Rb2K2Ge8Si (I4mm)
functional: r2SCANh
formation energy: -0.11 eV atom⁻¹

WC-type NbN
functional: r2SCAN meta-GGA
formation energy: -1.33 eV atom⁻¹
measured: NbN (ε, hexagonal, P63/mmc): formation enthalpy -234 kJ/mol, or -1.21 eV/atom